Simulation summary

r²SCAN gives a Ga atom (bonded to 5 O; 3.41 Å from the defect) at interstitial H (charge +1; as a hydroxyl; nearest metals Zn at 2.4 Å, Ga at 2.6 Å, In at 2.7 Å, Ga at 2.9 Å and Ga at 3.3 Å) in amorphous In-Ga-Zn oxide (In:Ga:Zn = 1:4:1) (remark: such values missed their lab check; a learned potential made the glass) a C_Q (e²qQ/h) of ⁷¹Ga of 13.6 MHz and an EFG asymmetry parameter η of 0.29. PBEsol predicts that Mn_4 on the Ru(0001) surface with θ_H = 1 ML in fcc hollows (most stable cluster geometry obtained, surface reaction not included) (remark: the same calculation in r2SCAN+rVV10 missed its lab check; a larger cell may hold a lower, longer shape; rests on an intact structure that is metastable against reacting with the surface) has an energy gain per atom on clustering of isolated adatoms (positive if clustering is favourable) of 0.44 eV, a single-atom removal energy, referenced to an isolated adatom on the surface of 0.57 eV, a mean adsorption energy per atom relative to free atoms (positive = exothermic) of 3.46 eV and an energy required to break up into separate 2- and 2-atom clusters on the surface of 0.97 eV. r²SCAN with a full core hole predicts that an O atom (neighbours Zn at 1.92 Å (which has 4 O), Zn at 1.99 Å (5 O), Zn at 2.09 Å (5 O), Zn at 2.12 Å (5 O)) in amorphous InZnO_x (In/Zn = 1/5) (quenched structure 1, no defects, broadening of 1 eV, energy axis shifted so the ZnO peak matches experiment) (remark: such values missed their lab check; a learned potential made the glass) has a photon energy at which the O K-edge absorption cross section first reaches 0.25 Mb of 532.15 eV, an O K-edge XAS centroid (528–548 eV) of 538.36 eV, a position of the 1st of 2 absorption peaks at the O K edge of 534.3 eV and a photon energy of O K-edge absorption peak 2 of 2 of 543.5 eV. HSE06 on r²SCAN+rVV10 geometries gives wurtzite-structure AlN containing 8.33 at.% strontium and 8.33 at.% hafnium relative to total cations (relaxed lattice parameters and positions (zero stress), one Al$_{40}$Sr$_4$Hf$_4$N$_{48}$ SQS, no configurational averaging) (remark: this method missed its lab check) a calculated bandgap energy (counting any defect levels) of 3.5 eV. HSE06-D3(BJ)//r²SCAN+rVV10 gives the reaction Sn(OCH3)* + F* + CH3OH(g) → Sn(OCH3)2* + HF(g) at a top Sn atom (originally bonded to 5 O and 1 F) on fluorinated rutile SnO$_2$(110) surface with F coverage of 9.3 nm⁻² (1.29 nm² supercell) (remark: not checked against measurements; a state may be metastable; sensitive to the slab's thickness) a reaction energy for uptake of the ligand of 1.69 eV. r²SCAN on HSE06 geometries gives a defect pair of a Fe-on-Ga substitution and a Li-on-Ga substitution in monoclinic Ga$_2$O$_3$ (charge 0, spin 5/2, on the Ga site with 4 O at a mean 1.84 Å and the Ga site with 6 O at a mean 2.00 Å, about C1 symmetry, nucleus: Fe with 6 O at 1.73 to 2.11 Å, part of the defect and with the most spin) a N↑ − N↓ in the atom's Voronoi cell of 3.379 electrons. r²SCAN+rVV10 predicts that the reaction N-SiH(NH2)(NMe2)* + NH3 → N-SiH(NH2)2* + HNMe2 (co-reactant's ligand exchange; following N-H* + SiH(NMe2)3 → N-SiH(NMe2)2* + HNMe2 and then N-SiH(NMe2)2* + NH3 → N-SiH(NH2)(NMe2)* + HNMe2; the grafted Si is bonded to one NH of the surface) on β-Si$_3$N$_4$(0001) functionalized with 6.0 NH$_2$ and 6.0 NH per square nanometer (cell area 1.50 nm²) has a ΔZPE (adsorbed reactants → transition state) of -0.06 eV, a zero-point vibrational energy (ZPVE) correction to the transition state energy with respect to the isolated reactants of 0.01 eV, a ZPE contribution to the adsorption energy of the intact reactant of 0.06 eV and a zero-point contribution to the reaction energy, with reactants and products each at infinite separation of 0.04 eV. r²SCAN on HSE06 geometries gives a defect pair of a Ge-on-Zr substitution and a vacancy on the O sublattice in m-ZrO$_2$ (charge +1, spin 1/2, on the O site with 3 Zr at a mean 2.09 Å, about C1 symmetry, nucleus: O with 1 Ge at 1.96 Å and 2 Zr at 2.09 to 2.11 Å, 1.96 Å from the atom with the most spin) (remark: this charge is never the stable one; in a test radical the isotropic part was over 25% off the all-electron value) an isotropic ¹⁷O HFCC of -61.3 MHz and a ¹⁷O anisotropic hfi parameter (A∥ − a)/2 of -17.6 MHz. spin-polarized r²SCAN+rVV10 on geometries relaxed without spin predicts that a shorted capacitor of polar (Pca21) Hf0.5Zr0.5O2 (001) between Ti-ended TiN(111) electrodes (8 cation planes thick, ordered alloy, rock-salt TiN strained to fit the film, abrupt single-domain model, polarization counted from cubic fluorite, with 1 O added for each outermost cation at its top interface, polarized away from the top interface) (remark: the same calculation in HSE06 missed its lab check; the film became distorted at an interface) has a conduction-band offset from the electrode Fermi level (P toward the interface) of 0.35 eV. rev-vdW-DF2 gives Li adatom on freestanding monolayer 1T-HfS$_2$ (remark: depends on the cell's size; not checked against measurements) an uncharged-defect formation energy (μ_Li from bulk bcc Li) of -1.31 eV. r²SCAN predicts that an Ir-on-Zn substitution in inverse spinel Zn$_2$SnO$_4$ (space group P4$_1$22, tetragonal) (Wyckoff 4a site, 6-fold coordinated by O, mean neighbour distance 2.13 Å) has a QTAIM charge of the Ir atom with the defect in the +3 charge state of 1.96 e, a QTAIM charge of the Ir atom with the defect in the +2 charge state of 1.73 e and a QTAIM charge of the Ir atom with the defect in the +1 charge state of 1.38 e. HSE06 on r²SCAN geometries gives an O atom (bonded to 3 Ga; 2.10 Å from the defect) at an O vacancy (charge 0; the missing O was bonded to 1 In and 2 Ga; nearest metals Ga at 1.6 Å, In at 1.7 Å, Ga at 1.9 Å, Ga at 3.0 Å and Ga at 3.4 Å) in amorphous InGaO_x (In/Ga = 1/2) (remark: such values missed their lab check; a learned potential made the glass) an electric quadrupole coupling constant C_Q of the O-17 nucleus of 4.97 MHz. ωB97X-D3(BJ) predicts that the transition state of the gas-phase silylation VOCl3 + SiHCl3 → VO(SiCl3)Cl2 + HCl (singlet path) has a V-Cl distance (breaking bond) of 2.42 Å, a V–Cl Mayer BO (bond being broken) of 0.63, a H-Si distance (breaking bond) of 1.94 Å, a H–Si Mayer BO (bond being broken) of 0.15, a length of the developing vanadium–silicon bond of 2.65 Å and a Mayer bond order of the developing vanadium–silicon bond of 0.69. HISS gives copper substituting for gallium near the interface of amorphous SiO$_2$ on amorphous InGaZnO$_4$ (z = 2.8 Å into amorphous InGaZnO$_4$, with z = 0 at interface 1) (remark: one site in one model; shallow levels aren't counted; includes a wider rearrangement of the stack) an energetically favored charge state with the Fermi level at the top of the valence band of amorphous InGaZnO$_4$ of 2 e and a stable charge q with the Fermi energy at the amorphous InGaZnO$_4$ conduction-band edge of -2 e. HSE06 on r²SCAN geometries gives rhombohedral InGaZnO$_4$ (R3m) with P substituting for 11.1% of the Zn (1.4×10²¹ dopants per cm³) (non-SOC calculation, crystal with distinct Ga and Zn layers, ordered array of charge-neutral dopants, local symmetry C$_s$, undoped lattice constants from r2SCAN) (remark: not checked against measurements; the host is distorted throughout the cell; another form is close in energy, and other methods may prefer it) a band velocity at the Fermi surface normalized to the undoped band's (corrected for the dopant array's band folding) of 0.94, a retained spectral weight (unfolded band, Fermi surface) of 88 %, a phosphorus admixture in the band at the Fermi energy of 1.5 % and a fraction of the band on the replaced host atom prior to doping, at the Fermi surface of 0.9 %. rev-vdW-DF2//r²SCAN+rVV10 predicts that the reaction Ga(CH3)2* + H* → GaCH3* + CH4(g) (elimination from an adsorbed fragment; the group's CH3 leaves with the other site's H) at the two atoms of one dimer (Ge-Ga(CH3)2 and Ge-H) on H-terminated Ge(001)-(2×1) except at the reaction site (2.56 nm² supercell) (remark: not checked against measurements) has an energy of reaction to the separated products of 0.44 eV, a reaction energy with products still adsorbed of 0.32 eV and an E$_{des}$ of the gaseous product of 0.12 eV. rev-vdW-DF2 predicts that the surface reaction C$_2$H$_5$_ads → CH$_3$_ads + CH$_2$_ads on Ni$_2$Al$_3$(10-11), Al termination has a TS bond distance of the cleaving C–C bond of 2.23 Å, a magnitude of the imaginary vibrational wavenumber at the saddle point, slab kept rigid of 473 1/cm, a q$_{ads}$(TS), net Bader charge of -1.23 e and a ZPE(TS) − ZPE(reactant state) of -0.12 eV. HSE06 gives O-vacancy defect near the interface between HfSiO$_4$ and Si(001) (0.4 Å into the amorphous HfSiO4 from interface 1, the upper (001) face of Si against HfSiO4, total charge +2, reaction: H in the O vacancy + H on a nearby anion → the vacancy + H2) (remark: one path at one site in one model; not checked against measurements) a barrier height for the reverse reaction of 0.65 eV. r²SCAN+rVV10 predicts that Li on Mo's site in 2H-MoTe2 (space group P63/mmc) (remark: the spin is unsure) has a number of unpaired electrons (q = 0) of 1, a number of unpaired electrons (q = -3) of 2, a Li site-projected magnetic moment inside the PAW augmentation sphere, defect charge 0 of 0.00 μ_B and a Li site-projected magnetic moment inside the PAW augmentation sphere, defect charge -3 of 0.00 μ_B. RPBE//r²SCAN+rVV10 predicts that the etch step *Mo + *NH2 + HF(g) → *Mo-F + NH3(g) (HF turning NH2 into NH3; once the site has reacted with 2 HF) on bare β-Mo2N(001) (1.44 nm² cell) (remark: not checked against measurements; its electronic state is in doubt; r2SCAN+rVV10's magnetism here may be an artefact; the surface is metastable, as it has a lower form) has an adsorption energy before reaction (negative if bound) of -0.33 eV, a ΔE$_{rxn}$ (separated reactants → separated products) of 0.11 eV, an E$_{rxn}$ at the best site found, isolated reactants to isolated products of -0.17 eV and a ΔE$_{rxn}$ (separated reactants → adsorbed products, before desorption) of -1.02 eV. r²SCAN ΔSCF gives a defect pair of a F-on-O substitution and a Zr-on-La substitution in A-type La$_2$O$_3$ (charge 0, on the O site with 6 La at 2.73 Å, atom: Zr with 5 O at 2.06 to 2.25 Å, part of the defect) (remark: such values missed their lab check, which had only other elements) a Zr 3d XPS chemical shift vs. Zr on the La site (q = +1) of -1.77 eV, an initial-state Zr 3d binding-energy shift with respect to the Zr_La defect with charge +1 of -0.95 eV and a final-state relaxation contribution to the Zr 3d BE shift (reference: Zr on the La sublattice at charge +1) of -0.82 eV. r²SCAN predicts that a free-standing 0.46 nm diameter [110] nanowire of Al2Sc (space group Fd-3m) (5 atoms per repeat, as Al3Sc2, 300 K, current along the wire) (remark: not checked against measurements; magnetic here, unlike the bulk, perhaps spuriously; a lower magnetic state may have been missed) has a G$_{ball}$ (ΔE$_F$ = -0.2 eV) of 0.689 G₀, a G$_{ball}$ (ΔE$_F$ = -0.1 eV) of 0.0618 G₀, a G$_{ball}$ (ΔE$_F$ = +0.1 eV) of 0.0606 G₀ and a G$_{ball}$ (ΔE$_F$ = +0.2 eV) of 0.998 G₀. G0W0@ωB97X-D3(BJ)//ωB97X-D3(BJ) gives gaseous GaCl2(NH3) (name: amminedichlorogallium) (remark: not checked against measurements) an E$_B$ of occupied level 13 (numbered from the HOMO, degenerate levels grouped) of 23.9 eV, an E$_B$ of occupied level 14 (numbered from the HOMO, degenerate levels grouped) of 24.3 eV, an E$_B$ of occupied level 15 (numbered from the HOMO, degenerate levels grouped) of 26.5 eV, an E$_B$ of occupied level 16 (numbered from the HOMO, degenerate levels grouped) of 26.6 eV and an E$_B$ of occupied level 17 (numbered from the HOMO, degenerate levels grouped) of 30.1 eV. binary-encounter-Bethe (BEB) theory on G0W0 levels//ωB97X-D3(BJ) predicts that gaseous RuO2 (name: ruthenium dioxide) (remark: not checked against measurements) has a total electron-impact ionization cross section at 12 eV of 0.331 Å², a total electron-impact ionization cross section at 15 eV of 1.29 Å², a total electron-impact ionization cross section at 20 eV of 3.16 Å², a total electron-impact ionization cross section at 30 eV of 5.63 Å², a total electron-impact ionization cross section at 50 eV of 7.84 Å² and a total electron-impact ionization cross section at 70 eV of 8.54 Å².